Simulation summary

Crystal & Space group & Case & Theory & Computed bandgap energy [eV] \\
\hline
3R-TaS2 & R3m & -2% biaxial strain in the (0001) plane & HSEsol & 0.00 \\
orthorhombic Ga$_{3}$PAsSb & C222$_{1}$, No. 20 & - & PBE0+SOC & 1.81 \\
cubic TiIr$_{4}$Pt & F$\bar{4}$3m, No. 216 & - & HSE & 0.00 \\
Cd$_2$SSe$_2$TeZn$_2$ & #38 & - & GGA-PBEsol & 0.16 \\